DFT results

[r2SCAN] tungsten (W) (space group Pm-3n, cubic), P–vacancy complex, the lowest of the inequivalent W sites, vacancies in equilibrium, under 1 bar each of PH3 and H2, if no compound forms (remark: not checked against measurements): log10 of the phosphorus solubility (atoms per host atom) at 100 °C = -11.6, log10 of the phosphorus solubility (atoms per host atom) at 400 °C = -5.6, log10 of the phosphorus solubility (atoms per host atom) at 800 °C = -2.7